First-principles data

UAg2 [Cmcm]; DFT-HSE06; formation enthalpy: 0.0 eV atom⁻¹
La2SnO2 [I4/mmm]; DFT-PBEsol; formation enthalpy: -2.6 eV atom⁻¹
Y3Zn2Ga [P-3m1]; AM05 (remark: doubtful: it includes the strain energy of another functional's geometry); formation enthalpy: -0.4 eV atom⁻¹
calcium squarate [I41/amd]; MS0 (remark: doubtful: it includes the strain energy of another functional's geometry); formation enthalpy: -1.2 eV atom⁻¹
PdAuSb2 [P-3m1]; DFT-PBEsol; formation enthalpy: -0.3 eV atom⁻¹
PtCo3Al4 [Im-3m]; RPA@PBEsol (remark: doubtful: it includes the strain energy of another functional's geometry); formation enthalpy: -0.6 eV atom⁻¹
WSn2PtS8 [P2/m]; SCAN+rVV10 (remark: doubtful: it includes the strain energy of another functional's geometry); formation enthalpy: -0.4 eV atom⁻¹
SnSb3 [R-3m]; DFT-HSE06 (remark: doubtful: it includes the strain energy of another functional's geometry); formation enthalpy: 0.0 eV atom⁻¹
TiTa3C2 [C2/m]; DFT-r2SCAN; formation enthalpy: -0.7 eV atom⁻¹
FeCu9Zn2 [P4/mmm]; DFT-r2SCAN (remark: doubtful: it includes the strain energy of another functional's geometry); formation enthalpy: 0.0 eV atom⁻¹
ordered ZnSiP1.5As0.5 [C2]; DFT-PBEsol; formation enthalpy: -0.3 eV atom⁻¹
Cd5Sn3 [P4/mmm]; DFT-PBEsol; formation enthalpy: 0.0 eV atom⁻¹
Pt4Al [I4/m]; PET-OMat-S (machine-learned potential); formation enthalpy: -0.5 eV atom⁻¹
In3Ga2P2Sb3 [C2]; optB88-vdW (remark: doubtful: it includes the strain energy of another functional's geometry); formation enthalpy: -0.2 eV atom⁻¹
La2Au6Zn [P-3m1]; vdW-DF3-opt2; formation enthalpy: -0.6 eV atom⁻¹
Zr2Si2CGe3 [Cmm2]; DFT-PBEsol; formation enthalpy: 0.1 eV atom⁻¹
In4SbTe3S [Cm]; GAM (remark: doubtful: it includes the strain energy of another functional's geometry); formation enthalpy: 0.0 eV atom⁻¹
YAl5B2N8 [P3m1]; WC (remark: doubtful: it includes the strain energy of another functional's geometry); formation enthalpy: -1.3 eV atom⁻¹
Ni2Nb2Si3Ge [P4mm]; optPBE-vdW; formation enthalpy: -0.1 eV atom⁻¹
In5N3As2 [C2]; DFT-HSE06 (remark: doubtful: it includes the strain energy of another functional's geometry); formation enthalpy: 0.0 eV atom⁻¹
La2Pt3Pd4 [Fmmm]; r2SCAN-L (remark: doubtful: it includes the strain energy of another functional's geometry); formation enthalpy: -0.8 eV atom⁻¹
Ba2Y2Ge2O [I4/mmm]; DFT-HSE06 (remark: doubtful: it includes the strain energy of another functional's geometry); formation enthalpy: -1.5 eV atom⁻¹
Li2TeS4 [I-42m]; vdW-DF2; formation enthalpy: -0.6 eV atom⁻¹
Ti4Co3 [R-3]; PET-OMat-S (machine-learned potential); formation enthalpy: -0.3 eV atom⁻¹